{"formula": "Bi1 Mn1 O6 Te1", "sg": "No. 14", "xc": "r2SCAN+U", "average Bader charge of Bi [e]": 2.12, "average Bader charge of Mn [e]": 1.85, "average Bader charge of Te [e]": 3.42, "average Bader charge of O [e]": -1.23}
{"formula": "K2 O3 S1 W1", "sg": "No. 12", "xc": "DFT-r2SCAN", "average Bader charge of K [e]": 0.87, "average Bader charge of W [e]": 2.66, "average Bader charge of O [e]": -1.11, "average Bader charge of S [e]": -1.06}
{"formula": "Fe1 Pd6 Sn1", "sg": "No. 123", "xc": "DFT-r2SCAN", "average Bader charge of Fe [e]": 0.86, "average Bader charge of Pd [e]": -0.29, "average Bader charge of Sn [e]": 0.87}
{"formula": "Cd3 In2 Se6", "sg": "No. 146", "xc": "r2SCAN+rVV10", "average Bader charge of Cd [e]": 0.78, "average Bader charge of In [e]": 1.15, "average Bader charge of Se [e]": -0.77}
{"formula": "Ge1 Li1 Mg1 Na1", "sg": "No. 216", "xc": "DFT-r2SCAN", "average Bader charge of Na [e]": 0.76, "average Bader charge of Li [e]": 0.86, "average Bader charge of Mg [e]": 1.41, "average Bader charge of Ge [e]": -3.02}
{"formula": "Ba2 Co1 La2 O12 Te2", "sg": "No. 148", "xc": "r2SCAN+U", "average Bader charge of Ba [e]": 1.63, "average Bader charge of La [e]": 2.20, "average Bader charge of Co [e]": 1.44, "average Bader charge of Te [e]": 3.39, "average Bader charge of O [e]": -1.32}
{"formula": "Np1 O6 Rb1 W1", "sg": "No. 74", "xc": "r2SCAN+U", "average Bader charge of Rb [e]": 0.93, "average Bader charge of Np [e]": 2.78, "average Bader charge of W [e]": 3.26, "average Bader charge of O [e]": -1.16}
{"formula": "Cr5 Rh1", "sg": "No. 65", "xc": "DFT-r2SCAN", "average Bader charge of Cr [e]": 0.25, "average Bader charge of Rh [e]": -1.24}
{"formula": "H6 Na1 Ni1 Y1", "sg": "No. 216", "xc": "DFT-r2SCAN", "average Bader charge of Na [e]": 0.84, "average Bader charge of Y [e]": 1.93, "average Bader charge of Ni [e]": 0.28, "average Bader charge of H [e]": -0.51}
{"formula": "As4 Ni2 Pd2 Ti1 Zr2", "sg": "No. 6", "xc": "DFT-r2SCAN", "average Bader charge of Zr [e]": 1.68, "average Bader charge of Ti [e]": 1.41, "average Bader charge of Ni [e]": -0.12, "average Bader charge of Pd [e]": -0.47, "average Bader charge of As [e]": -0.89}
{"formula": "ZrNiAl-type HfRuP", "xc": "DFT-r2SCAN", "average Bader charge of Hf [e]": 1.71, "average Bader charge of Ru [e]": -0.52, "average Bader charge of P [e]": -1.19}
{"formula": "Ir4 O19 Sr7", "sg": "No. 2", "xc": "DFT-r2SCAN", "average Bader charge of Sr [e]": 1.65, "average Bader charge of Ir [e]": 2.24, "average Bader charge of O [e]": -1.08}
{"formula": "Na3 Np2 Pa1 Te6", "sg": "No. 12", "xc": "r2SCAN+rVV10", "average Bader charge of Na [e]": 0.85, "average Bader charge of Pa [e]": 1.83, "average Bader charge of Np [e]": 1.61, "average Bader charge of Te [e]": -1.27}
{"formula": "Ag1 Au9 Mn2", "sg": "No. 123", "xc": "DFT-r2SCAN", "average Bader charge of Mn [e]": 1.09, "average Bader charge of Ag [e]": 0.27, "average Bader charge of Au [e]": -0.27}
{"formula": "Ir1 Pd12 Pt3", "sg": "No. 123", "xc": "DFT-r2SCAN", "average Bader charge of Ir [e]": -0.06, "average Bader charge of Pd [e]": 0.06, "average Bader charge of Pt [e]": -0.24}
{"formula": "C15H16BrNO4", "sg": "No. 4", "xc": "r2SCAN+rVV10", "average Bader charge of C [e]": 0.33, "average Bader charge of H [e]": 0.09, "average Bader charge of O [e]": -1.24, "average Bader charge of N [e]": -1.33, "average Bader charge of Br [e]": -0.06}